Simulation summary

Q: What does DFT-r2SCAN give for TlInSe2 (R-3m)?
A: The net magnetization is 0.0 Bohr magnetons per atom.